Computed values

1. Si6Ge5Sn (space group Cm, No. 8): PBE formation energy 0.1 eV per atom
2. NiPdPtMn (space group Pmmm, No. 47): PET-OMat-S (machine-learned potential) formation energy -0.3 eV per atom